Simulation summary

Within PBE+D3, cubic KRb2Bi in F-43m (remark: doubtful: the cell and its end members may not have kept one structure) is found to have a ΔH_mix relative to Rb3Bi (Fm-3m) and K3Bi (Fm-3m) of -8.562 meV per atom.